According to r2SCAN meta-GGA, pseudowollastonite-type GeO3Sr [#15] has a density of 4.33 g/cm³, an energy above competing phases of -35 meV/atom and a cohesive energy of 5.36 eV/atom. Experimentally, GeO3Sr (triclinic, P-1) has a density of 4.47 g/cm³ (direct density measurement).